With DFT-r2SCAN, we obtain for the lanthanum yttrium oxide LaYO3 [Cm] a formation energy from the elements of -3.74 eV per atom.
Calculations on CaCdVO3Te [P2_1] with DFT-r2SCAN yield a formation energy from the elements of -2.21 eV per atom.
With r2SCAN+rVV10, we obtain for Ge3Se7 [Cc] a formation energy from the elements of -0.20 eV per atom.
With DFT-r2SCAN, we obtain for the thorium cobalt silicide Th5Co9Si11 [I-4] a formation energy from the elements of -0.70 eV per atom.
Calculations on Zn3O2S [P4_2/mnm] with r2SCAN+rVV10 yield a formation energy from the elements of -1.35 eV per atom.
With DFT-r2SCAN, we obtain for CaY2HfSe6 [C2/m] a formation energy from the elements of -2.00 eV per atom.
Calculations on the barium bismuth oxide Ba6Bi2O11 [P1] with DFT-r2SCAN yield a formation energy from the elements of -2.29 eV per atom.
Calculations on K8MnGa4Al3O16(OH)4 [P1] with DFT-r2SCAN yield a formation energy from the elements of -2.04 eV per atom.
Calculations on Ge3MoO6 [P-1] with r2SCAN+U+rVV10 yield a formation energy from the elements of -1.69 eV per atom.
Calculations on NiPd4 intermetallic [P-3m1] with DFT-r2SCAN yield a formation energy from the elements of 0.00 eV per atom.
Calculations on the scandium aluminum oxide ScAl3O6 [P2_1/c] with DFT-r2SCAN yield a formation energy from the elements of -3.39 eV per atom.
Calculations on the bismuth tungsten oxide BiW2O7 [P-1] with r2SCAN+U yield a formation energy from the elements of -1.99 eV per atom.